[WC] barium indate (#12) (remark: doubtful): hole mass (harmonic mean over directions) = 1.371 m_e
[PBEsol] In2Al3P3As2 (#44): hole mass (harmonic mean over directions) = 0.224 m_e, shear modulus (Hill average) = 36.70 GPa, Young's modulus (Hill average) = 94.32 GPa, Poisson's ratio (Hill average) = 0.285, Vickers hardness (empirical estimate) = 5.541 GPa
[PBEsol] Ge8Sn4SeSTe10 (#8) (remark: doubtful: the cells may differ in a second way, such as a distortion that only some of them made, so their differences needn't come from the stated change): hole mass (harmonic mean over directions) = 0.401 m_e
[r²SCAN] Cs2K2CdAs2 (#166): hole mass (harmonic mean over directions) = 1.413 m_e, shear modulus (Hill average) = 5.63 GPa, Young's modulus (Hill average) = 14.93 GPa, elastic constant C11 = 22.85 GPa, elastic constant C12 = 8.36 GPa, elastic constant C13 = 8.60 GPa
[SCAN] TlKS (#62): hole mass (harmonic mean over directions) = 1.869 m_e, median energy of the optical transitions = 4.478 eV
[r²SCAN] ZnCd7S2Se4Te2 (#44): hole mass (harmonic mean over directions) = 0.234 m_e, energy of mixing from Cd4SSe2Te and Zn4SSe2Te in the Amm2 structure = 22.82 meV/atom
[BEEF-vdW] Sr6Te3S2Se (C2): hole mass (harmonic mean over directions) = 0.470 m_e
[r2SCAN+D3(BJ)] W3Mo2S7Se3 (Cm): hole mass (harmonic mean over directions) = 0.722 m_e
[r2SCAN+rVV10] Bi4TeSe5 (Cm): hole mass (harmonic mean over directions) = 0.336 m_e
[r2SCAN-L] MgSnSi2O6 (#146), sheet, 1L (remark: doubtful): hole mass (harmonic mean over directions) = 8.090 m_e
[WC] AlPTe2Se2 (P1) (remark: doubtful: it relaxed to a cell whose proportions differ from the given one's by over 8%): hole mass (harmonic mean over directions) = 0.503 m_e
[GFN1-xTB (tight binding)] SnGeSi4N8 (#6): hole mass (harmonic mean over directions) = 2.141 m_e, shear modulus (Hill average) = 67.04 GPa, Young's modulus (Hill average) = 172.9 GPa, highest zone-centre vibration of the computed cell = 939.5 cm⁻¹, energy of mixing from GeSi2N4 and SnSi2N4 in the P21/m structure = 12.14 meV/atom, Poisson's ratio (Hill average) = 0.290
[PBEsol+D3] Ga8Te3Se5 (#8): hole mass (harmonic mean over directions) = 0.245 m_e
[vdW-DF-C09] KLiCdO2 (#12) (remark: doubtful): hole mass (harmonic mean over directions) = 2.489 m_e
[HISS] BaPbSr2Hf2S8 (Amm2) (remark: doubtful): hole mass (harmonic mean over directions) = 0.898 m_e
[r2SCAN+D3(BJ)] Bi7SbS12 (Pm): hole mass (harmonic mean over directions) = 2.759 m_e, energy of mixing from Sb2S3 and Bi2S3 in the Pnma structure = 1.556 meV/atom